Simulation summary

Calculations on ScAlO3 (space group R32) (+1.5% biaxial strain in the (11-20) plane) with HSE06 yield a computed smallest valence-to-conduction band gap at the same k-point of 6.443 eV.
With HSE03, we obtain for Ge3CO8 (space group C2, monoclinic) a computed smallest valence-to-conduction band gap at the same k-point of 5.151 eV.
Calculations on Ga4AsP3 (space group P-43m) with PET-MAD-S 1.6 (machine-learned potential) yield a mean atomic volume of 21 Å³ per atom.
With PBE, we obtain for ordered Hf0.75Zr0.25O2 (space group Amm2, orthorhombic) (-2.4% uniaxial strain along [010], other dimensions held) an effective mass of electrons of 0.93 m_e.
Calculations on ordered SnS0.5Se0.5 (space group R-3m, rhombohedral) with PBE yield a mean atomic volume of 26 Å³ per atom.
With SevenNet-0 (machine-learned potential), we obtain for BaSnNb2O6 (space group P4/mmm, tetragonal) (-3% biaxial strain in the (001) plane) a mean atomic volume of 14 Å³ per atom.
With PET-OMAD-S+D3(BJ) (machine-learned potential), we obtain for ordered Mg0.25Zn0.75O (space group P3m1, trigonal) (-1.6% uniaxial strain along [1-100]) a mean atomic volume of 12 Å³ per atom.
Calculations on Ca3Pb (space group Pm-3m, cubic) (-2% biaxial strain in the (110) plane) with MS2 (remark: doubtful: the average over energy may be far from the value at the Fermi level itself, and can even change the other way) yield an average DOS within approximately ±0.2 eV of the Fermi level of 0.244 states/eV per atom and an average Fermi velocity of 1.783 10⁵ m/s.